Calculated properties

AlAs(001) covered by Ti
functional: r2SCAN with HSE06 band edges
remark: this method failed a lab check: a barrier's change between two contacts on one III–V crystal; this method failed a lab check: a barrier's change between two nitrides or other such compounds on Si or Ge
Φ_Bn: 0.765 eV
Φ_Bp: 1.23 eV